Calculated properties

compound, symmetry, case, method, density of states within about 0.2 eV of the Fermi level [states/eV per atom]
hexagonal Pd2Sn3, P63/mmc, "(10-10) biaxial strain, ε = -4.5%", v2-sregTM, 0.310